OFR2 predicts that PtRu in R-3m, rhombohedral (remark: doubtful: it includes the strain energy of another functional's geometry) has a formation energy from the elements of 0.09 eV per atom.